r2SCAN+rVV10 gives K2Cr2GeSe6 [C2/m] an energy of formation of -0.91 eV/atom. r2SCAN predicts that LaIrGaN [P4/nmm, tetragonal] has an energy of formation of -0.97 eV/atom.